First-principles data

crystal; case; theory; remark; Ea along the proposed path (from separately adsorbed reactants) [eV]
Si3H8* + I* → SiH3SiH2SiH2* + HI* on Si-terminated NbSi2(10-12); -; r2SCAN+rVV10//rev-vdW-DF2; "the same calculation in rev-vdW-DF2 missed its lab check; no saddle was found on the path"; 1.56
the reaction AlCl* + H* → Al* + HCl* on Ir(111); -; RPBE//rev-vdW-DF2; "no saddle was found on the path; the top lies below the separated reactants or products"; 2.24
reaction Cu(Me-amd)* + O* → Cu* + CH3NC(CH3)(O)NCH3* on Cu(111); Me-amd: N,N'-dimethylacetamidinate; rev-vdW-DF2; "this method missed its lab check; no saddle was found on the path"; 1.46
the reaction Al(CH3)2* + RuOF4* → Al(CH3)2F* + RuOF3* on Ru(0001); -; RPBE//rev-vdW-DF2; "no saddle, as the path falls straight to the products; a reactant or product has no intact minimum; further bonds break past the saddle"; 0.00
the reaction CoCl* + H* → Co* + HCl* on Al/Co-terminated CoAl(110); -; r2SCAN+rVV10//rev-vdW-DF2; "the same calculation in rev-vdW-DF2 missed its lab check; the energy of spin polarization is rev-vdW-DF2's; the program warned about an electronic state; may be too high, as its change with spin is borrowed; no saddle was found on the path; the slab's lower magnetic state isn't used; the top lies below the separated reactants or products"; 2.20
Langmuir–Hinshelwood reaction between Mo(NH2)I* and H* giving Mo(NH2)* and HI* on Mo/N-terminated beta-Mo2N(001); -; rev-vdW-DF2; "this method missed its lab check; the program warned about an electronic state; a much lower path may exist; no saddle, and the path may rise further"; 3.39
step in which surface-bound Al(CH3CH(CH2)CH3)2 and RhCl(PF3)2 react to leave Al(CH3CH(CH2)CH3)2Cl and Rh(PF3)2 bound to the (110) face of RhAl terminated by aluminum and rhodium; -; RPBE//rev-vdW-DF2; no saddle, as the path falls straight to the products; 0.05
H2O* + I* → HI* + OH* on Si-terminated CoSi2(111); -; RPBE//rev-vdW-DF2; "no saddle, and the path may rise further; the top lies below the separated reactants or products"; 0.62